DFT results

1. Ru3Sb2Ti2 in R3m: r²SCAN electronic permittivity by r2SCAN 24.53